DFT results

1. Ti6PtAl [Pm-3]: PET-MAD-S 1.6 (machine-learned potential) bulk modulus 123 GPa